CsCl-type RuAl Σ3 (111)[1-10] symmetric tilt boundary with Sn replacing Ru, number of solute atoms per unit GB area = 1.62 nm⁻² by GGA-PBEsol (remark: not checked against measurements; the solute's site lies off the boundary plane) -> segregation energy from the same sort of site in bulk RuAl (negative if bound) at the most stable site -0.16 eV
pristine β-Ga$_{2}$O$_{3}$(010), band of the C-H stretch of CH3 bonded to Si (mixed with the antisymmetric C-H stretch of CH3 bonded to N; one mode per cell) at the reacting site after the step SiMe3(NMe2) → SiMe3* + NMe2*, cell area 1.4 nm² by GGA-PBEsol (remark: the product may have lower forms) -> mean internuclear distance r of the bonds taking part in the stretch 1.107 Å
amorphous InGaO_x (In/Ga = 1/5), O atom (neighbours Ga at 1.85 Å (which has 4 O), Ga at 1.91 Å (5 O), Ga at 1.97 Å (4 O)), pristine structure from quench run 2, 1 eV line broadening, absolute energy scale set by the measured peak of ZnO by r2SCAN with a full core hole (remark: not checked against measurements; a learned potential made the glass) -> maximum cross section σ$_{max}$ of the sole O K-edge absorption peak 1.38 Mb
gas-phase dissociative ionization e⁻ + Se(NH2)(NEt2) → Se(NEt2)⁺ + NH2 + 2 e⁻ by B2GP-PLYP-D3(BJ)//ωB97X-D3(BJ) (remark: not checked against measurements) -> reaction threshold energy from thermochemistry at 0 K 9.51 eV